Simulation summary

Calculations on Si substituting for Al near the a-Al2O3/a-InGa3Zn2O8 interface (at a depth of 1.9 Å in amorphous Al2O3 from interface 2, 4-fold coordinated by O) with HISS (remark: one site in one model; shallow levels aren't counted) yield a lowest-formation-energy charge state across the whole amorphous InGa3Zn2O8 band gap of 1 e.